compound  system  method  Si-H Wiberg bond order (bond to the leaving group)  IAO charge on the central Si atom [e]  leaving-hydrogen IAO charge [e]  Wiberg index for the partially formed Si-O bond
first transition state in the aqueous cleavage of the Si-H bond of SiH(SiH3)2-H (a cluster model of silicon) by water  6 further explicit waters, in pure water, associative path; at this point: Si-O forms and 2 H transfers  ωB97M-V/SMD//B3LYP-D4  0.69  0.38  -0.28  0.32